First-principles data

According to DFT-HSE06, neutral V_Ga (next to 4 Sb) in Ga₃Al₄P₃Sb₄ in Cm, monoclinic (pure-element reservoirs, 42-atom supercell) (remark: doubtful: it includes the strain energy of another functional's geometry) has a formation energy of 2.9 eV.